First-principles data

| Compound | Symmetry | Case | Functional | Remark | Result |
|---|---|---|---|---|---|
| cubic ordered Mg₀.₇₅Zn₀.₂₅O | Pm3̄m, No. 221 | temperature: 300 | Boltzmann equation in r2SCAN | - | κl,avg at T = 300 K (r²SCAN) 23.0 W/(m K); κ_lat along the lowest-conductivity axis (T = 300 K, BTE, r²SCAN) 23.03 W/(m K); ratio of largest to smallest principal lattice thermal conductivity at 300 K from the phonon Boltzmann equation at the r²SCAN level 1.00; average frequency-normalised phonon linewidth at 300 K (Boltzmann transport, r2SCAN) 1.52 %; relative coherence contribution to the lattice thermal conductivity at 300 K (BTE, r2SCAN) 2.72 % |
| orthorhombic Al₆Ni₅O₁₄ | Pmma, No. 51 | temperature: 300 | Boltzmann equation in r2SCAN | without scattering by spins | κl,avg at T = 300 K (r²SCAN) 17.6 W/(m K) |
| MgS2 | Pa-3 | temperature: 300 | Boltzmann equation in r2SCAN | - | κl,avg at T = 300 K (r²SCAN) 11.4 W/(m K); κ_lat along the lowest-conductivity axis (T = 300 K, BTE, r²SCAN) 11.44 W/(m K); ratio of largest to smallest principal lattice thermal conductivity at 300 K from the phonon Boltzmann equation at the r²SCAN level 1.00; average frequency-normalised phonon linewidth at 300 K (Boltzmann transport, r2SCAN) 1.07 %; relative coherence contribution to the lattice thermal conductivity at 300 K (BTE, r2SCAN) 2.79 % |
| BaLa4Si3O13 | P63 | temperature: 300 | Boltzmann equation in r2SCAN | - | κl,avg at T = 300 K (r²SCAN) 1.32 W/(m K); κ_lat along the lowest-conductivity axis (T = 300 K, BTE, r²SCAN) 1.29 W/(m K); ratio of largest to smallest principal lattice thermal conductivity at 300 K from the phonon Boltzmann equation at the r²SCAN level 1.04; mean phonon Γ/ω (r2SCAN, 300 K) 3.7 %; relative coherence contribution to the lattice thermal conductivity at 300 K (BTE, r2SCAN) 36.76 % |
| rhombohedral Sc₂C₃N₆ | R3̄c, No. 167 | temperature: 300 | Boltzmann equation in r2SCAN | - | κl,avg at T = 300 K (r²SCAN) 4.8 W/(m K); κ_lat along the lowest-conductivity axis (T = 300 K, BTE, r²SCAN) 4.11 W/(m K); ratio of largest to smallest principal lattice thermal conductivity at 300 K from the phonon Boltzmann equation at the r²SCAN level 1.53; average frequency-normalised phonon linewidth at 300 K (Boltzmann transport, r2SCAN) 2.14 %; relative coherence contribution to the lattice thermal conductivity at 300 K (BTE, r2SCAN) 9.92 % |
| monoclinic La₆B₆O₁₈ | Pm, No. 6 | temperature: 300 | Boltzmann equation in r2SCAN | - | κl,avg at T = 300 K (r²SCAN) 1.87 W/(m K); κ_lat along the lowest-conductivity axis (T = 300 K, BTE, r²SCAN) 1.67 W/(m K); ratio of largest to smallest principal lattice thermal conductivity at 300 K from the phonon Boltzmann equation at the r²SCAN level 1.26; average frequency-normalised phonon linewidth at 300 K (Boltzmann transport, r2SCAN) 3.50 %; relative coherence contribution to the lattice thermal conductivity at 300 K (BTE, r2SCAN) 21.00 % |
| rhombohedral Lu₅Tm₃O₁₂ | R3̄, No. 148 | temperature: 300 | Boltzmann equation in r2SCAN | - | κl,avg at T = 300 K (r²SCAN) 13.3 W/(m K); κ_lat along the lowest-conductivity axis (T = 300 K, BTE, r²SCAN) 13.07 W/(m K); ratio of largest to smallest principal lattice thermal conductivity at 300 K from the phonon Boltzmann equation at the r²SCAN level 1.05; average frequency-normalised phonon linewidth at 300 K (Boltzmann transport, r2SCAN) 1.27 %; relative coherence contribution to the lattice thermal conductivity at 300 K (BTE, r2SCAN) 5.88 % |
| CuBSeS | I212121 | temperature: 300 | Boltzmann equation in r2SCAN | - | κl,avg at T = 300 K (r²SCAN) 6.9 W/(m K); κ_lat along the lowest-conductivity axis (T = 300 K, BTE, r²SCAN) 6.32 W/(m K); ratio of largest to smallest principal lattice thermal conductivity at 300 K from the phonon Boltzmann equation at the r²SCAN level 1.24; average frequency-normalised phonon linewidth at 300 K (Boltzmann transport, r2SCAN) 1.91 %; relative coherence contribution to the lattice thermal conductivity at 300 K (BTE, r2SCAN) 2.07 % |
| Y5TaMo2O16 | P2/c | temperature: 300 | Boltzmann equation in r2SCAN | - | κl,avg at T = 300 K (r²SCAN) 2.21 W/(m K); κ_lat along the lowest-conductivity axis (T = 300 K, BTE, r²SCAN) 1.72 W/(m K); ratio of largest to smallest principal lattice thermal conductivity at 300 K from the phonon Boltzmann equation at the r²SCAN level 1.70; mean phonon Γ/ω (r2SCAN, 300 K) 2.9 %; relative coherence contribution to the lattice thermal conductivity at 300 K (BTE, r2SCAN) 30.00 % |
| tetragonal GaZn₂CuSe₄ | I4̄, No. 82 | temperature: 300 | Boltzmann equation in r2SCAN | - | κl,avg at T = 300 K (r²SCAN) 9.4 W/(m K); κ_lat along the lowest-conductivity axis (T = 300 K, BTE, r²SCAN) 9.13 W/(m K); ratio of largest to smallest principal lattice thermal conductivity at 300 K from the phonon Boltzmann equation at the r²SCAN level 1.04; average frequency-normalised phonon linewidth at 300 K (Boltzmann transport, r2SCAN) 1.38 %; relative coherence contribution to the lattice thermal conductivity at 300 K (BTE, r2SCAN) 1.67 % |
| orthorhombic BeGeN₂ | Pna2₁, No. 33 | temperature: 300 | Boltzmann equation in r2SCAN | - | κl,avg at T = 300 K (r²SCAN) 67.7 W/(m K); κ_lat along the lowest-conductivity axis (T = 300 K, BTE, r²SCAN) 65.75 W/(m K); ratio of largest to smallest principal lattice thermal conductivity at 300 K from the phonon Boltzmann equation at the r²SCAN level 1.05; average frequency-normalised phonon linewidth at 300 K (Boltzmann transport, r2SCAN) 0.20 %; relative coherence contribution to the lattice thermal conductivity at 300 K (BTE, r2SCAN) 0.00 % |